DFT results

compound; symmetry; case; theory; remark; structural energy difference relative to the P4/mmm form [meV atom⁻¹]
ordered Ca0.5Ba0.5ZrO3; Amm2; -; DFT (LDA); -; -37.26
PbSrHf2O6; Fm-3m; -; DFT-PBE; doubtful: it includes the strain energy of another functional's geometry; -0.71
ordered BaZr0.5Ti0.5O3; P4mm; -; DFT-PBE; doubtful: it includes the strain energy of another functional's geometry; 0.47
Ba2SnTiO6; Fm-3m; -; DFT-PBE; -; -8.16
CuIn; P4/mmm; started as Cmmm; DFT-r2SCAN; doubtful: it includes the strain energy of another functional's geometry; -1.91
ordered SrZr0.5Ti0.5O3; I4/m; -; DFT-PBE; doubtful: it includes the strain energy of another functional's geometry; -26.25
ordered CaZr0.5Ti0.5O3; Fm-3m; -; DFT-PBE; doubtful: it includes the strain energy of another functional's geometry; -16.15
AgZn; R-3m; -; rSCAN; doubtful: it includes the strain energy of another functional's geometry; 19.29
NiCu; P-6m2; -; MEAM (force field); -; 8.52
ordered CaZr0.5Hf0.5O3; R3m; -; WC; doubtful: it includes the strain energy of another functional's geometry; -48.26
CuCl2; Fm-3m; -; MACE-MPA-0 (machine-learned potential); doubtful: it includes the strain energy of another functional's geometry; 286.9
BaPd2P2; I4/mmm; started as C2/m; MACE-MPA-0 (machine-learned potential); -; 43.76
Sr2SnTiO6; Fm-3m; -; DFT (LDA); doubtful: it includes the strain energy of another functional's geometry; -9.77
Sr2InTaO6; Fm-3m; -; DFT-PBE; -; -53.90
WZ InAs; -; -; SCAN; doubtful: it includes the strain energy of another functional's geometry; -447.1
NaBiTe2; R-3m; -; DFT-PBEsol; -; -116.5